Simulation summary

We ran PBEsol, Reuss's bound at 300 K on Pr2MgGe2 (P4/mbm) and found that its PBEsol-calculated K_Reuss at 300 K is 67.2 GPa.

When weberite-type TaSm3O7 (C2221, no. 20) is calculated with r2SCAN meta-GGA (remark: 4f moments left out), the magnetic moment per atom is 0.00 Bohr magnetons per atom.

When SnThSb (P4/nmm, no. 129) is calculated with GGA-PBEsol, the logarithmically averaged phonon energy ħω_log is 9.8 meV, the London magnetic penetration depth of the defect-free crystal is 54 nm, the ξ0 (clean limit) is 861 nm and the λ⟨ω²⟩ is 62 meV².

We ran phonons alone in r²SCAN, at 300 K on ordered Ba0.25Ca0.75Hg (P4/mmm, no. 123) and found that its mean free path of conduction electrons at 300 K with the r2SCAN meta-GGA is 7.2 nm.

When Ga3AsP2 (Imm2, no. 44) is calculated with r2SCAN meta-GGA, the theoretical density is 4.55 g/cm3, the decomposition energy (negative if stable) is 4 meV per atom and the crystal binding energy relative to isolated atoms is 3.52 eV per atom.

When Tl4La3Ge (I4/mcm, no. 140) is calculated with r2SCAN meta-GGA, the mean atomic volume is 29.2 Å3/atom.

When CaSrNF (R3m, no. 160) is calculated with r2SCAN meta-GGA, the theoretical density is 3.91 g/cm3, the decomposition energy (negative if stable) is 21 meV per atom and the crystal binding energy relative to isolated atoms is 4.53 eV per atom.

We ran r²SCAN+rVV10 on Cd2Mg2Sr (I4/mmm, no. 139) and found that its calculated energy band gap is 0.00 eV.

We ran HSE06 hybrid DFT on BeLi2O2 (P-3m1, no. 164) and found that its calculated smallest valence-to-conduction band separation at the same k-point is 7.17 eV.

When AuLaSb (P-6m2, no. 187) is calculated with r2SCAN meta-GGA, the ΔEf is -1.06 eV per atom.

When PdBaLi6 (Imm2, no. 44) is calculated with r2SCAN meta-GGA, the ω_max(Γ) without LO-TO splitting is 380 cm^-1 and the min. optical phonon freq. is -57 cm^-1.

We ran r²SCAN+rVV10, with polar phonons by Feynman's polaron on Ga3Po2Br5 (P1) and found that its Fröhlich polaron mass for electrons is 0.491 m_e.

We ran r2SCAN meta-GGA on GaRbSe2 (C2, no. 5) and found that its magnetic moment per atom is 0.00 Bohr magnetons per atom.

We ran r²SCAN+rVV10 on CaThP2 (R-3m) (remark: without LO-TO splitting) and found that its maximum zone-center phonon frequency (no LO-TO splitting) is 289 cm^-1.

When AgCsSi2Cl6 (Fm-3m, no. 225) is calculated with r²SCAN+rVV10, the magnetic moment per atom is 0.00 Bohr magnetons per atom.

When SnBaF4 (P4/nmm, no. 129) is calculated with HSE06 hybrid DFT, the calculated energy band gap is 4.58 eV.

We ran the Bethe-Salpeter equation (on r²SCAN's bands) on LiScO2 (I41/amd) and found that its S1 exciton binding energy (BSE) is 0.524 eV, its energy difference ΔE between the lowest bright exciton and the lowest singlet state is 239 meV and its ΔEST is 31.4 meV.

When Tl2SnS3 (C2/m) is calculated with r²SCAN, of the electrons alone, the n_max − n_min is 0.105 and the optical index n is 2.756.

When YSrBaSbO6 (F-43m, no. 216) is calculated with the Bethe-Salpeter equation (on r²SCAN's bands), the S1 exciton binding energy (BSE) is 0.450 eV and the ΔEST is 208.4 meV.

When Zr5HgBi3 (P63/mcm) is calculated with GGA-PBEsol, the mean linear thermal expansion coefficient at 300 K (full QHA, PBEsol) is 10.9 ×10⁻⁶ K⁻¹ and the PBEsol percentage of the other modes' thermal expansion cancelled at 300 K by phonons that stiffen on expansion is 0.0 %.

When TlSe-type InTlS2 is calculated with r²SCAN+rVV10, the largest principal effective mass of holes is 1.84 m_e, the vertical energy spacing from the valence band edge to the next band below is 1.17 eV, the smallest splitting between the lowest and next conduction bands near the conduction band minimum is 1.72 eV, the minimum energy spacing between the highest and second-highest valence bands near the band edge is 1.08 eV and the electron DOS effective mass m*_DOS (limited) is 0.42 m_e.

When KIr2P2 (I4/mmm) is calculated with r2SCAN meta-GGA, the ω_max(Γ) without LO-TO splitting is 427 cm^-1, the min. optical phonon freq. is 93 cm^-1 and the vibrational frequency of potassium moving in phase with its own copies is 101 cm^-1.

When Cd2SiO4 (I4/mmm, no. 139) is calculated with HSE06 hybrid DFT, the ΔEf is -1.64 eV per atom.

When Pd4Tc2N (P3m1, no. 156) is calculated with r2SCAN meta-GGA, the theoretical density is 11.33 g/cm3, the decomposition energy (negative if stable) is 77 meV per atom, the crystal binding energy relative to isolated atoms is 4.83 eV per atom and the D(EF) is 1.08 per eV per atom.

We ran r²SCAN+rVV10 with independent particles and r²SCAN+rVV10's gap on ZnTe (P42/mnm, no. 136) and found that its high-frequency dielectric constant ε∞ in the independent-particle approximation is 7.67 and its spread in the absorption edge across light polarizations is 0.07 eV. Measurements on ZnTe (F-43m) find an electronic permittivity of 7.28 (300 K).

We ran r²SCAN+rVV10 on CsAlGeS4 (I-4) and found that its ΔEf is -1.10 eV per atom.

We ran r²SCAN+rVV10 on TlBr (Cmcm) (remark: without LO-TO splitting) and found that its maximum zone-center phonon frequency (no LO-TO splitting) is 83 cm^-1.

We ran phonons alone in r²SCAN, at 300 K on L12 Ir3Zr and found that its mean free path of conduction electrons at 300 K with the r2SCAN meta-GGA is 11.1 nm.

We ran r²SCAN, averaged at 300 K on ordered Sn0.5Si0.5O2 (I41/amd, no. 141) and found that its direction-averaged hole mass is 2.43 m_e.

We ran r²SCAN+D4 on HgI2O6 (P21/c, no. 14) (remark: without LO-TO splitting) and found that its maximum zone-center phonon frequency (no LO-TO splitting) is 781 cm^-1.

We ran r2SCAN meta-GGA on BiAuLi2 (Cmcm, no. 63) and found that its ΔEf is -0.46 eV per atom.

When In2CaP2 (P63/mmc, no. 194) is calculated with DD-r²SCANH with spin-orbit coupling, the calculated energy band gap is 1.26 eV.